Compound & Symmetry & Functional & Mass density [g/cm³] & Energy above the convex hull of competing phases [meV per atom] & Cohesive energy per atom [eV atom⁻¹] & DOS at E$_{F}$ [per eV per atom] \\
\hline
tetragonal CrNiRh & P4mm, #99 & r²SCAN & 9.45 & 71 & 4.56 & 1.29 \\
orthorhombic ZrPtSn & Pnma, #62 & r²SCAN & 11.16 & 287 & 5.74 & 0.43 \\